Q: What does transition-state theory on HSE06-D3(BJ)//r2SCAN+rVV10 give for the reaction SiH2* → SiH* + H* (decomposition of an adsorbed fragment; the group's H moves to a surface Ge atom that is two bonds from its site) bridging the two atoms of one dimer (Ge and Ge) on otherwise clean Ge(001) surface in its 2×1 reconstruction under −3.0% in-plane strain (2.41 nm² cell) (remark: r2SCAN+rVV10 missed its lab check on barriers; the surface rearranged as it relaxed)?
A: The log10 of the rate constant of crossing the barrier in s⁻¹ (300 °C) is -0.3, the log10 of the rate constant of crossing the barrier in s⁻¹ (400 °C) is 1.6 and the log10 of the rate constant of crossing the barrier in s⁻¹ (500 °C) is 3.1.

Q: What does transition-state theory on r2SCAN+rVV10 give for the ligand transfer F* + Si(CH3)4 → CH3* + SiF(CH3)3, which hands CH3 to a top Al atom (originally bonded to 5 F) on amorphous AlF3 (a-AlF3) (1.39 nm² cell) (remark: this method missed its lab check on barriers; a lower path may exist; one site of one small amorphous model)?
A: The log10 of the rate constant of crossing the barrier in s⁻¹ (from the adsorbed state, 150 °C) is -11.0, the log10 of the rate constant of crossing the barrier in s⁻¹ (from the adsorbed state, 250 °C) is -6.6 and the log10 of the rate constant of crossing the barrier in s⁻¹ (from the adsorbed state, 350 °C) is -3.7.

Q: What does transition-state theory on rev-vdW-DF2//r2SCAN+rVV10 give for the reaction Ge2H6(g) → Ge2H5* + H* (dissociative adsorption) at two bonded surface atoms (bare Si and bare Si) on otherwise H-covered Si(110) (1.25 nm² cell) (remark: r2SCAN+rVV10 missed its lab check on barriers)?
A: The log10 of the rate constant of crossing the barrier in s⁻¹ (from the adsorbed state, 800 °C) is 11.6 and the log10 of the rate constant of crossing the barrier in s⁻¹ (from the adsorbed state, 1000 °C) is 11.8.

Q: What does transition-state theory on HSE06-D3(BJ)//r2SCAN+rVV10 give for the etch step (*N)2(*NH)SiF + HF(g) + HF(g) → (*N)2SiF2···*NH2 + HF(g) (HF adding across the Si-N back bond (to *NH), with a second HF as the proton's relay) on OH/NH-terminated β-Si3N4(0001) (6.0 OH/nm², 6.0 NH/nm²) (1.50 nm² cell) (remark: r2SCAN+rVV10 missed its lab check on barriers; a higher saddle may lie on the way; the products lie above the transition state; the surface is metastable, as it has a lower form)?
A: The log10 of the rate constant of crossing the barrier in s⁻¹ (from the adsorbed state, 25 °C) is -2.9, the log10 of the rate constant of crossing the barrier in s⁻¹ (from the adsorbed state, 250 °C) is 3.3 and the log10 of the rate constant of crossing the barrier in s⁻¹ (from the adsorbed state, 600 °C) is 6.4.